With RPBE, we obtain for C segregant at the N-terminated Rh(111)/TiN(111) coincidence interface (interfacial solute density of one atom per 1.00 nm², 16:13 surface cells in coincidence at 13.9°, TiN side strained by -0.4% and -0.4%) (remark: not checked against measurements; an idealized interface, with no sites tried inside the TiN) a segregation energy from interstitial solution in bulk rhodium to the energetically most favourable site (negative if bound) of -0.14 eV.

With DFT (PBEsol), we obtain for N at the Rh(111)/3C-SiC(111) coincidence interface with Si-terminated SiC (interfacial solute density of one atom per 0.75 nm², 4:3 surface cells in coincidence at 30°, SiC side strained by 0.7% and 0.7%) (remark: not checked against measurements; an idealized interface, with no sites tried inside the SiC) a segregation energy from interstitial solution in bulk rhodium to the energetically most favourable site (negative if bound) of -0.85 eV.

Calculations on O segregant at the N-terminated Rh(111)/WC-type TaN(0001) coincidence interface (substituting on the most compressed Rh site, one solute atom per 1.00 nm², matched at 16:13 surface cells, rotated by 13.9°, TaN strained by 1.5% and 1.5%) with DFT (r2SCAN) (remark: not checked against measurements; an idealized interface, with no sites tried inside the TaN; the solute relaxes over 1 Å off that site) yield a solute segregation energy, referenced to an interstitial site in bulk Rh (negative values favour segregation) of 0.12 eV.

With DFT (r2SCAN), we obtain for the coherent Rh(111)/Ru(0001) interface doped with C (substituted for Rh at a distance of 2.2 Å from the interface, solute areal density 1/(0.75 nm²), lattice-matched with 1:1 surface cells at a relative rotation of 0°, Ru lattice strained -0.6% and -0.6%) (remark: not checked against measurements; an idealized interface, with no sites tried inside the Ru; the solute relaxes over 1 Å off that site) a solute segregation energy, referenced to an interstitial site in bulk Rh (negative values favour segregation) of 1.30 eV.

Calculations on C at the coincidence-site interface formed by Rh(111) and wurtzite-type AlN(000-1) with N termination (most stable interstitial site, one solute atom per 0.75 nm², matched at 4:3 surface cells, rotated by 30°, AlN strained by -0.1% and -0.1%) with DFT (r2SCAN) (remark: not checked against measurements; an idealized interface, with no sites tried inside the AlN) yield a solute segregation energy, referenced to an interstitial site in bulk Rh (negative values favour segregation) of -0.43 eV.

Calculations on boron solute at the Σ7 CSL symmetric tilt boundary (321)[-111] in fcc rhodium (1 solute atom per 0.81 nm²) with RPBE (remark: the same calculation in r2SCAN missed its lab check) yield a segregation energy from interstitial solution in bulk rhodium to the energetically most favourable site (negative if bound) of -0.93 eV.

With DFT (PBEsol), we obtain for H at the coincidence interface of Rh(111) with β-Si3N4(0001) (one solute atom per 1.56 nm², matched at 25:3 surface cells, rotated by 30°, Si3N4 strained by 2% and 2%) (remark: not checked against measurements; an idealized interface, with no sites tried inside the Si3N4) a segregation energy from interstitial solution in bulk rhodium to the energetically most favourable site (negative if bound) of -0.61 eV.

Calculations on B impurity at the coincidence-matched Rh(111)/Ta(110) (bcc) heterointerface (lowest-energy interstitial site, 1 solute atom per 0.75 nm², 6:5 surface-cell match, 19.5° rotation, Ta strains of -0.4% and -2.4%) with DFT (r2SCAN) (remark: not checked against measurements; an idealized interface, with no sites tried inside the Ta) yield a solute segregation energy, referenced to an interstitial site in bulk Rh (negative values favour segregation) of -0.25 eV.

Calculations on O at the coincidence interface of Rh(111) with O-terminated α-quartz SiO2(0001) (interfacial solute density of one atom per 0.81 nm², 13:4 surface cells in coincidence at 13.9°, SiO2 side strained by -1.5% and -1.5%) with DFT (PBEsol) (remark: not checked against measurements; an idealized interface, with no sites tried inside the SiO2) yield a segregation energy from interstitial solution in bulk rhodium to the energetically most favourable site (negative if bound) of -2.29 eV.

Calculations on N at the coincidence interface of Rh(111) with Ti(0001) (one solute atom per 1.00 nm², matched at 16:13 surface cells, rotated by 13.9°, Ti strained by 1.6% and 1.6%) with DFT (PBEsol) (remark: not checked against measurements; an idealized interface, with no sites tried inside the Ti; a lower, rearranged form isn't counted) yield a segregation energy from interstitial solution in bulk rhodium to the energetically most favourable site (negative if bound) of -3.51 eV.